r²SCAN predicts that MoRu₉ (#187) (-1.5% isotropic strain within the (0001) plane) has a volume per atom of 13.4 A^3/atom.